Calculated properties

* tetragonal titanium orthosilicate in I4₁/a: DFT-r2SCAN lowest zone-center optical phonon frequency (negative if imaginary) 223.3 cm-1
* tetragonal AuBiOSe in P4/nmm, at the lattice parameters of AgBiOSe: MACE-MPA-0+D3(BJ) (machine-learned potential) lowest zone-center optical phonon frequency (negative if imaginary) -43.11 cm-1
* delafossite silver indium oxide, -3% [11-20] uniaxial strain: DFT-PBEsol lowest zone-center optical phonon frequency (negative if imaginary) 81.76 cm-1
* rhombohedral MoBr₆ in R-3: rVV10 lowest zone-center optical phonon frequency (negative if imaginary) 49.72 cm-1
* tetragonal Ba₂Ag₂SeTeCl₂ in P4mm: DFT-r2SCAN lowest zone-center optical phonon frequency (negative if imaginary) 16.36 cm-1
* Ca2Au2AsP in P3m1: DFT-HSE06 (remark: doubtful) lowest zone-center optical phonon frequency (negative if imaginary) 40.00 cm-1
* Cs3RbAu2Sb2 in Pm: MACE-MPA-0 (machine-learned potential) lowest zone-center optical phonon frequency (negative if imaginary) 26.55 cm-1
* AlB2-type chromium diboride in P6/mmm, applied [1-100]–[11-20] shear of +1.5%: DFT-PBEsol lowest zone-center optical phonon frequency (negative if imaginary) 420.0 cm-1
* monoclinic BaMgYWO₆ in Cm: DFT-HSE06 lowest zone-center optical phonon frequency (negative if imaginary) 124.3 cm-1
* rhombohedral GaAl₇N₄Sb₄ in R3m: PET-OMAD-S (machine-learned potential) lowest zone-center optical phonon frequency (negative if imaginary) -46.18 cm-1
* MgAuCu2 in I4/mmm: DFT-HSE06 lowest zone-center optical phonon frequency (negative if imaginary) 121.5 cm-1
* monoclinic CsAg₂TlCl₄ in P2/m, at the lattice parameters of CsK₂TlCl₄: DFT-PBEsol lowest zone-center optical phonon frequency (negative if imaginary) -37.57 cm-1, direction-averaged optical dielectric constant 3.397, long-wavelength index of refraction (isotropic average) 1.843
* tetragonal AgCuHgGeSe₄ in I-4, -1% (100) biaxial strain: PET-MAD-S 1.6+D3(BJ) (machine-learned potential) lowest zone-center optical phonon frequency (negative if imaginary) 22.24 cm-1
* rhombohedral InSbO₃ in R3m: SevenNet-0 (machine-learned potential) lowest zone-center optical phonon frequency (negative if imaginary) 103.9 cm-1
* monoclinic Ga₂AlB₂P₅ in Cm, at the lattice parameters of Ga₂AlB₂As₅: DFT-r2SCAN lowest zone-center optical phonon frequency (negative if imaginary) 105.2 cm-1
* orthorhombic potassium cyanide in Pmmn, applied [001]–[100] shear of +4.5%: r2SCAN+D3(BJ) lowest zone-center optical phonon frequency (negative if imaginary) 53.54 cm-1, direction-averaged optical dielectric constant 2.048, long-wavelength index of refraction (isotropic average) 1.431 [observed: unstrained KCN (Fm-3m): refractive index 1.41 (single crystal, at 589 nm, 298 K)]